Computed values

| Formula | Space group | Case | Functional | Result |
|---|---|---|---|---|
| triclinic ordered GeSe0.75S0.25 | P-1, no. 2 | silicon dopant on a selenium site (Si_Se), ordered alloy, Wyckoff position 2i, coordinated by 3 Ge at an average distance of 2.57 Å | r²SCAN+rVV10 with HSE06 band edges | (2-/0) CTL above the VBM 0.52 eV; (2-/0) CTL below the CBM 0.93 eV |
| (111) BaF2 | - | ligand transfer F* + Hacac → acac* + HF, which hands acac to a top Ba atom (originally bonded to 7 F), 1.48 nm² surface cell | r²SCAN+rVV10 | r(O-Ba) at the TS, bond formed 3.53 Å; r(H-F) at the TS, bond formed 0.93 Å; hydrogen-oxygen distance in the transition-state geometry, for the bond that breaks 2.25 Å; F–Ba separation at the saddle point (shortest of 3 bonds broken in the reaction) 3.87 Å; length of the longest of 3 scissile F-Ba bonds in the transition-state geometry 6.40 Å; lower bound on the barrier's imaginary frequency along the reaction coordinate at the transition state 450 cm^-1 |